According to DFT-HSE06, the Cr$_{\mathrm{B}}$ defect in zincblende BP (charge -1) (remark: from a small supercell, whose images affect the defect strongly) has an on-site force constant of Cr (in any direction) of 26.3 eV/Å².